## (110)-oriented ZnAu$_{2}$Mn surface in Fm$\bar{3}$m, film thickness 8.9 Å
r²SCAN results
avg. NN distance r$_{NN}$: 2.725 Å
film thickness t from the outermost nuclear positions: 6.807 Å
separation of the closest pair of atoms: 2.698 Å

## Bi$_{2}$InY, film, in (110) orientation,, around 9 Å in thickness
HSE results
work function Φ: 3.83 eV

## (010)-oriented NbCuK$_{2}$Se$_{4}$ surface in Fddd, film thickness 10.0 Å
HISS results
conduction band minimum below the vacuum level: 3.40 eV

## Ba$_{3}$Si$_{2}$As$_{4}$ in C2/c
HISS+SOC results
computed minimum direct band gap: 1.628 eV

## (10$\bar{1}$0)-oriented AgPt$_{3}$Ca$_{4}$ surface in R$\bar{3}$m, film thickness 7.1 Å
r²SCAN results
avg. NN distance r$_{NN}$: 2.897 Å
film thickness t from the outermost nuclear positions: 5.929 Å
separation of the closest pair of atoms: 2.744 Å

## GaCa$_{4}$P in P4/mmm
r²SCAN results
unit-cell edge length a: 5.040 Å
c lattice constant: 7.032 Å

## Mg2In9Ga in P4/mmm
GGA-PBEsol results
formation energy per atom: -0.03 eV per atom

## MgGeO$_{3}$ (magnesium metagermanate), film, in (110) orientation,, ~8 Å thick, outermost O replaced by Se
r²SCAN-L results
ionisation energy: 4.94 eV

## (110)-oriented RhWV$_{2}$ surface in P4/mmm, film thickness 8.6 Å
rVV10 results
remark: doubtful: it includes the strain energy of another functional's geometry
surface energy γ: 2.71 J/m^2

## SiBi$_{4}$Te$_{7}$ in P$\bar{3}$m1
HSE results
remark: doubtful: it includes the strain energy of another functional's geometry
formation energy per atom: -0.16 eV per atom

## (110)-oriented AlZn$_{2}$La$_{3}$ surface in P4/mmm, film thickness 5.2 Å
optB88-vdW results
remark: doubtful: it includes the strain energy of another functional's geometry
surface energy γ: 0.93 J/m^2

## Mn$_{5}$BGe$_{3}$ in P6$_{3}$/mcm, neutral hydrogen interstitial (H$_{i}$), 36-atom simulation cell
PBEsol+DMFT results
largest lasting magnetic moment of any d shell in the paramagnetic regime: 2.086 Bohr magnetons
max. instantaneous d moment: 2.691 Bohr magnetons

## Al$_{5}$AsP$_{3}$Sb in Cm
MACE-MPA-0 (machine-learned potential) results
formation energy per atom: -0.48 eV per atom

## D019 Fe$_{3}$Ge in P6$_{3}$/mmc, nickel on the iron site (Ni$_{Fe}$), 5.56% Ni doping
WC results
electronic DOS in a window of about ±0.4 eV centered on the Fermi energy: 0.765 states/eV per atom
degree of spin polarisation around E$_{F}$: -28.79 %
total magnetic moment per cell: 38.44 Bohr magnetons
maximum site-projected spin moment: 2.342 Bohr magnetons

## HgCd$_{7}$S$_{7}$Se in R3m, neutral antisite selenium on the sulfur sublattice (Se$_{S}$) (site 3 of 7), 48-site supercell, all Δμ = 0 relative to the elemental phases
r²SCAN+D4 results
remark: doubtful: it includes the strain energy of another functional's geometry
energy of formation: 0.21 eV

## (001)-oriented LuGdO$_{3}$ surface in Pnma, film thickness 11.2 Å
HSE results
magnetic moment per atom: 1.40 μ_B/atom

## (10$\bar{1}$0)-oriented Co$_{2}$CdF$_{6}$ surface in P$\bar{3}$1m, film thickness 4.5 Å
r²SCAN+rVV10 results
conduction band minimum below the vacuum level: 3.92 eV

## (11$\bar{2}$0)-oriented Sc$_{2}$AsSe surface in R$\bar{3}$m, film thickness 5.7 Å
r²SCAN results
work function Φ: 3.55 eV

## B2 AlDy
HSEsol results
computed E$_{g}$: 0.00 eV

## Al$_{8}$InSr$_{5}$ in R$\bar{3}$m, neutral aluminum-site vacancy (V$_{Al}$) (3-fold site), 28-site supercell, all Δμ = 0 relative to the elemental phases
MACE-MPA-0 (machine-learned potential) results
energy of formation: 1.04 eV

## (001)-oriented FeTi$_{2}$ surface in I4/mmm, film thickness 9.4 Å
r²SCAN+SOC results
remark: doubtful
magnetic moment per atom: 0.01 μ_B/atom

## (100)-oriented Cu$_{2}$CeSi$_{2}$ surface in I4/mmm, film thickness 6.0 Å
GGA-PBEsol results
work function Φ: 4.03 eV

## LuRbPo$_{2}$ in R$\bar{3}$m
HSE results
bulk modulus K: 26 GPa

## (001)-oriented AlSr$_{2}$O$_{4}$ surface in I4/mmm, film thickness 12.4 Å
GGA-PBEsol results
surface energy γ: 0.63 J/m^2

## Ga$_{2}$NAs in Pm, neutral gallium-site vacancy (V$_{Ga}$) (site 3 of 6), 24-site supercell, all Δμ = 0 relative to the elemental phases
MACE-MPA-0 (machine-learned potential) results
energy of formation: 1.45 eV

## (001)-oriented Au$_{3}$Pd$_{2}$La$_{2}$ surface in C2/m, film thickness 6.7 Å
HSE results
computed E$_{g}$: 0.00 eV

## AlHf$_{2}$B$_{6}$ in P6/mmm
PET-OMat-S (machine-learned potential) results
elastic constant C$_{44}$: 155.5 GPa
isotropic Poisson ratio (VRH): 0.174
polycrystalline longitudinal sound velocity: 7.145 km s⁻¹
isotropic aggregate V$_{S}$: 4.488 km s⁻¹
Debye temperature from elastic wave velocities: 693.6 K

## In$_{6}$NP$_{3}$As$_{2}$ in Pm, germanium on the indium site (Ge$_{In}$) (site 2 of 6), sublattice concentration 1/12
SCAN+rVV10 results
remark: doubtful: it includes the strain energy of another functional's geometry
substitution energy: 0.54 eV

## Zr5Fe4Co in P4/mmm, (110) surface, 8.9 Å film
GGA-PBEsol results
surface energy γ: 2.09 J/m^2

## Ni5SiSe2 in I4/mmm, sheet, 3 layers
r²SCAN results
work function Φ: 4.75 eV

## Ru2CuAl3 in P4/nmm, neutral Al vacancy (8-fold site), 24-atom cell
r²SCAN results
electronic DOS in a window of about ±0.4 eV centered on the Fermi energy: 0.360 states/eV per atom

## TiS (titanium(II) sulfide) in P6$_{3}$/mmc, (11$\bar{2}$0) surface plane, film thickness 14.4 Å
optB86b-vdW results
work function Φ: 4.01 eV